DFT results

When NH3 adsorbed on fluorinated monoclinic ZrO2(001), with 7.5 bridging F per nm² (coverage 0.93 per nm², intact) is calculated with RPBE-D3//r2SCAN+rVV10 (remark: not checked against measurements), the ΔE_ads (negative means binding) is -1.26 eV.
When GaMe3 adsorbed on Si(100)-(2×1), with one OH and one H on each dimer, and every OH on the same side of the row (coverage 0.85 per nm², intact) is calculated with rev-vdW-DF2//r2SCAN+rVV10 (remark: not checked against measurements), the ΔE_ads (negative means binding) is -0.75 eV.
We ran RPBE-D3//r2SCAN+rVV10 on Sn(iPr)(NMe2)3 adsorbed on α-cristobalite SiO2(101) with 4.9 single silanols per nm² (molecular adsorption, coverage 0.61 nm⁻²) (remark: the same calculation in r2SCAN+rVV10 missed its lab check; at best metastable, as a reacted form is lower in r2SCAN+rVV10) and found that its ΔE_ads (negative means binding) is -1.10 eV.
When SOCl2 adsorbed on TiN(111), with a full layer of NH in the places of the next N (coverage 1.08 per nm², intact) is calculated with r2SCAN+rVV10 (remark: not checked against measurements; an idealized termination; at best metastable, as a reacted form is lower in r2SCAN+rVV10; a bond of the surface opens), the ΔE_ads (negative means binding) is -1.89 eV.
We ran ωB97M-V//r2SCAN+rVV10 on C2H4 adsorbed on hydroxylated α-Al2O3(0001), with 15.3 bridging OH per nm² (coverage 0.73 per nm², intact) (remark: not checked against measurements) and found that its ΔE_ads (negative means binding) is -0.33 eV.
We ran r2SCAN+rVV10 on MgCp2 adsorbed on bare Mo(110) (coverage 0.89 per nm², intact) (remark: this method missed its lab check; partly dissociated, with a bond stretched by over 18%) and found that its ΔE_ads (negative means binding) is -2.78 eV.
We ran ωB97M-V//r2SCAN+rVV10 on HCl on an initially clean (110) surface of In0.5Ga0.5As (molecular adsorption, coverage 0.69 nm⁻²) (remark: the same calculation in r2SCAN+rVV10 missed its lab check; the alloy is an ordered stand-in; at best metastable, as a reacted form is lower in r2SCAN+rVV10) and found that its ΔE_ads (negative means binding) is -0.44 eV.
When CF4 on Rh(111) is calculated with RPBE//rev-vdW-DF2 (remark: the same calculation in rev-vdW-DF2 missed its lab check), the binding energy to the surface (negative if bound) is 0.08 eV and the ΔE_form with HF, CH4 and H2 gases as the energy reference is 3.06 eV.
We ran rev-vdW-DF2 on I-precovered Ir(111) (5.8 I per nm²) with adsorbed CH4 (lateral cell area: 1.03 nm²) (remark: this method missed its lab check on clean surfaces) and found that its binding energy to the surface (negative if bound) is -0.23 eV and its E_ads − E_ads(clean surface), positive if weaker is -0.10 eV.
When aniline adsorbed on aminated monoclinic HfO2(001), with 3.8 bridging NH2 and 3.8 bridging OH per nm² (molecular adsorption, coverage 0.95 nm⁻²) is calculated with r2SCAN+rVV10 (remark: not checked against measurements; the surface is metastable, as it has a lower form), the ΔE_ads (negative means binding) is -1.02 eV.
When surface-bound CH3F on (001)-oriented, Mo/N-terminated beta-phase Mo2N is calculated with r2SCAN+rVV10//rev-vdW-DF2 (remark: the same calculation in rev-vdW-DF2 missed its lab check), the binding energy to the surface (negative if bound) is -0.61 eV and the ΔE_form with CH4, HF and H2 gases as the energy reference is 0.59 eV.
We ran vdW-DF2 on SiCl4 on p(2×2)-O/Ru(0001), 0.25 ML O in hcp hollows (molecular adsorption, coverage 0.99 nm⁻²) (remark: not checked against measurements; at best metastable, as a reacted form is lower in r2SCAN+rVV10) and found that its ΔE_ads (negative means binding) is -0.48 eV.
We ran rev-vdW-DF2 on CrO2Cl2 adsorbed on bare Cu(111) (coverage 1.14 per nm², intact) (remark: the same calculation in r2SCAN+rVV10 missed its lab check) and found that its ΔE_ads (negative means binding) is -1.88 eV.
When Si0.5Ge0.5(100)-(2×1) with H-capped dimers (one H per dimer atom) and adsorbed SiF2 (molecular adsorption, coverage 0.82 nm⁻²) is calculated with ωB97M-V//r2SCAN+rVV10 (remark: not checked against measurements; one random arrangement of the alloy; at best metastable, as a reacted form is lower in r2SCAN+rVV10), the ΔE_ads (negative means binding) is -0.27 eV.
We ran ωB97M-V//r2SCAN+rVV10 on HfCl4 on GaN(10-10) with every surface Ga bonded to one F and every surface N bonded to one H (molecular adsorption, coverage 1.01 nm⁻²) (remark: not checked against measurements; at best metastable, as a reacted form is lower in r2SCAN+rVV10) and found that its ΔE_ads (negative means binding) is -1.78 eV.
When Si(nPr)(OMe)3 adsorbed on β-Si3N4(0001) with 6.0 F and 6.0 NH per nm² (coverage 0.67 per nm², intact) is calculated with ωB97M-V//r2SCAN+rVV10 (remark: not checked against measurements), the ΔE_ads (negative means binding) is -0.88 eV.